Computed values

compound & symmetry & system & functional & remark & result \\
\hline
W$_5$Ge$_3$ & I4/mcm & - & r²SCAN & - & DOS near E$_F$ (about ±0.4 eV) 0.552 states/eV per atom \\
ZrTi$_3$Si$_8$ & C222 & - & PBE & - & DOS near E$_F$ (about ±0.4 eV) 0.342 states/eV per atom \\
CrTi$_6$C$_4$Al & P$\bar{6}$m2 & - & PBE & - & DOS near E$_F$ (about ±0.4 eV) 0.445 states/eV per atom; spin polarisation near the Fermi level 5.97 %; largest on-site spin moment 2.519 μB \\
Ta$_5$Nb$_2$Ru$_7$ & P4/mmm & +4.5% biaxial strain in the (001) plane & revPBE & - & DOS near E$_F$ (about ±0.4 eV) 1.145 states/eV per atom \\
ZrV$_4$C$_3$ & P6$_3$/mmc & at 5 GPa & rSCAN & - & DOS near E$_F$ (about ±0.4 eV) 0.660 states/eV per atom \\
V$_2$Al$_5$ & P4/mbm & -0.5% biaxial strain in the (001) plane & rev-vdW-DF2 & - & DOS near E$_F$ (about ±0.4 eV) 0.573 states/eV per atom \\
Ta$_3$MoSe$_8$ & Immm & at 20 GPa & r²SCAN & - & DOS near E$_F$ (about ±0.4 eV) 0.514 states/eV per atom \\
Hf$_2$Al$_3$C$_4$ & P6$_3$/mmc & +1.8% shear strain between [0001] and [1-100] & PBEsol & - & DOS near E$_F$ (about ±0.4 eV) 0.100 states/eV per atom; strain-induced change in total energy 2.051 meV per atom; tangential stress 3.152 GPa \\
SrCaMg$_4$ & P6$_3$mc & -4.5% biaxial strain in the (0001) plane & PBEsol & - & DOS near E$_F$ (about ±0.4 eV) 0.748 states/eV per atom; strain-induced change in total energy 22.06 meV per atom; half-trace of the in-plane stress tensor (compression negative) -2.863 GPa \\
BaZrIr$_6$Si$_4$ & P6/mmm & - & PBE & - & DOS near E$_F$ (about ±0.4 eV) 0.401 states/eV per atom \\
Ti$_8$Si$_5$Ge$_3$ & Pm & +3% uniaxial strain along [010] & PBEsol & - & DOS near E$_F$ (about ±0.4 eV) 0.696 states/eV per atom; strain-induced change in total energy 4.522 meV per atom; uniaxial normal stress (compression negative) 3.144 GPa \\
Ba2Fe4S3Se3 & Amm2 & +3% shear strain between [010] and [001] & WC & doubtful & DOS near E$_F$ (about ±0.4 eV) 0.706 states/eV per atom; strain-induced change in total energy 1.425 meV per atom; tangential stress 0.737 GPa \\
TaW$_3$S$_8$ & Pmm2 & +2% biaxial strain in the (010) plane, other dimensions held & r²SCAN & - & DOS near E$_F$ (about ±0.4 eV) 0.194 states/eV per atom \\
Co$_4$Pt$_2$TiNiAl$_8$ & Imm2 & +3% biaxial strain in the (001) plane & PBEsol & - & DOS near E$_F$ (about ±0.4 eV) 0.553 states/eV per atom \\
Co$_2$Al$_9$ & P2$_1$/c & on the lattice of Ir2Al9 & PW91 & - & DOS near E$_F$ (about ±0.4 eV) 0.298 states/eV per atom \\
Nb$_3$Te$_4$ & P6$_3$/m & - & PBEsol & - & DOS near E$_F$ (about ±0.4 eV) 0.440 states/eV per atom \\
MoTeO$_6$ & Pmn2$_1$ & -2% biaxial strain in the (010) plane & PBE & doubtful & DOS near E$_F$ (about ±0.4 eV) 0.181 states/eV per atom \\
HfSn$_3$Se$_8$ & Cmmm & at 2 GPa & PBE & doubtful: the average over energy may be far from the value at the Fermi level itself, and can even change the other way & DOS near E$_F$ (about ±0.4 eV) 0.347 states/eV per atom \\
Ti7NiSi8 & Pm & -1.2% biaxial strain in the (001) plane & r²SCAN & - & DOS near E$_F$ (about ±0.4 eV) 0.519 states/eV per atom; strain-induced change in total energy 3.690 meV per atom; half-trace of the in-plane stress tensor (compression negative) -3.395 GPa \\
AlBP$_2$ & C2/m & +2% uniaxial strain along [010], other dimensions held & LDA & - & DOS near E$_F$ (about ±0.4 eV) 0.085 states/eV per atom \\
Bi2Se & P-3m1 & - & rVV10 & - & DOS near E$_F$ (about ±0.4 eV) 0.546 states/eV per atom \\
TaWMo$_2$S$_8$ & Imm2 & +3.6% biaxial strain in the (010) plane, other dimensions held & PBE+D3(BJ) & - & DOS near E$_F$ (about ±0.4 eV) 0.211 states/eV per atom; strain-induced change in total energy 37.67 meV per atom; half-trace of the in-plane stress tensor (compression negative) 8.827 GPa \\
PbSi5C2Ge4 & Cm & - & PBEsol & - & DOS near E$_F$ (about ±0.4 eV) 0.073 states/eV per atom \\
D8m pentamolybdenum trisilicide & - & - & PBEsol & - & DOS near E$_F$ (about ±0.4 eV) 0.625 states/eV per atom \\
Pd$_2$NiCd & Pmm2 & no spin & TPSS & doubtful & DOS near E$_F$ (about ±0.4 eV) 0.917 states/eV per atom \\
TaSi$_2$C$_3$ & P3m1 & -0.8% biaxial strain in the (0001) plane & rSCAN & - & DOS near E$_F$ (about ±0.4 eV) 0.194 states/eV per atom \\
LaAl$_3$C$_3$ & P6$_3$/mmc & at 9 GPa & BLYP & - & DOS near E$_F$ (about ±0.4 eV) 0.182 states/eV per atom \\
RuIrO$_4$ & P$\bar{4}$2$_1$m & +1.5% biaxial strain in the (110) plane & PBEsol & - & DOS near E$_F$ (about ±0.4 eV) 0.500 states/eV per atom; strain-induced change in total energy 9.900 meV per atom; half-trace of the in-plane stress tensor (compression negative) 10.16 GPa \\
In4Ga2As3Sb3 & Amm2 & at 6 GPa & r2SCAN+D3(BJ) & - & DOS near E$_F$ (about ±0.4 eV) 0.275 states/eV per atom \\
MnFe$_2$Ni$_9$ & P4/mmm & - & PBEsol & - & DOS near E$_F$ (about ±0.4 eV) 0.845 states/eV per atom; spin polarisation near the Fermi level -34.01 %; largest on-site spin moment 3.219 μB \\
spinel iron(II) chromite & - & - & PBE & doubtful & DOS near E$_F$ (about ±0.4 eV) 0.425 states/eV per atom; spin polarisation near the Fermi level 92.40 % \\
Ru$_3$PtNi$_8$ & C2/m & on the lattice of Fe3PtNi8 & PBEsol & - & DOS near E$_F$ (about ±0.4 eV) 1.644 states/eV per atom \\